a-Si3N4 with an areal density of 4.3 per nm² for NH2 and 4.3 per nm² for NH, reaction N-H* + AlH3(NMe3) → N-AlH2(NMe3)* + H2 (AlH3(NMe3) = trihydrido(trimethylamine)aluminium), A = 1.16 nm², P = 10 Pa / transition-state theory on optB88-vdW//r2SCAN+rVV10 (remark: r2SCAN+rVV10 missed its lab check on sticking probabilities; its edge-sharing tetrahedra may be unusually reactive; one patch of a glass that a learned potential made; the slab has a lower form; with estimated vibrations) / log k (base 10, k in s⁻¹) for the surface reaction from the adsorbed state at 250 °C 1.6
amorphous SiO2 with 4.1×10¹⁴ OH/cm², reaction [C11H19O2]* + Mo(CO)6 → [C11H19O2]Mo(CO)5* + CO at a full inhibitor layer of 2,2,6,6-tetramethyl-3,5-heptanedione (enol) (bound by Hthd + OH* → C11H19O2* + H2O; 1.4 per nm²), less one molecule per cell,, A = 1.45 nm², P = 10 Pa / transition-state theory on rev-vdW-DF2//r2SCAN+rVV10 (remark: not checked against measurements; from a constrained structure, not a true saddle; one patch of a glass that a learned potential made; the slab has a lower form; with estimated vibrations) / log k (base 10, k in s⁻¹) for the surface reaction from the adsorbed state at 250 °C -14.3
amorphous Al2O3 with 7.2×10¹⁴ OH/cm², reaction O-H* + HfCl4 → O-HfCl3* + HCl at a full inhibitor layer of butylphosphonic acid (bound by BuPO3H2 + OH* → PC4H10O3* + H2O; 5.4 per nm²), less one molecule per cell,, A = 1.11 nm², P = 10 Pa / transition-state theory on HSE06-D3(BJ)//r2SCAN+rVV10 (remark: not checked against measurements; from a constrained structure, not a true saddle; one patch of a glass that a learned potential made; the products lie above the transition state; the reference layer relaxed to a lower form; the slab has a lower form; the top may be a constrained point on the way into the layer; with estimated vibrations) / log k (base 10, k in s⁻¹) for the surface reaction from the adsorbed state at 250 °C 7.2
amorphous HfO2 with 6.7×10¹⁴ OH/cm², reaction [C2H3O2]* + HfCp2Me2 → Me* + [C2H3O2]Hf(C5H5)2Me* (HfCp2Me2 = bis(cyclopentadienyl)dimethylhafnium) at a full inhibitor layer of acetic acid (bound by AcOH + OH* → C2H3O2* + H2O; 6.7 per nm²), less one molecule per cell,, A = 1.19 nm², P = 10 Pa / transition-state theory on ωB97M-V//r2SCAN+rVV10 (remark: not checked against measurements; an unconfirmed saddle; one patch of a glass that a learned potential made; with estimated vibrations) / log k (base 10, k in s⁻¹) for the surface reaction from the adsorbed state at 250 °C -3.0